Crystal  Symmetry  Case  Method  Result
TaAgPd  Ama2  -  HISS  electronic density of states near the Fermi level (within about 0.4 eV) 0.301 states/eV per atom; maximum zone-centre phonon frequency ω_max of the modelled cell 201.9 cm⁻¹
Al2GaBP4  R3m  (0001) biaxial strain, ε = -2.4%  M05-2X  calculated E_gap 3.6 eV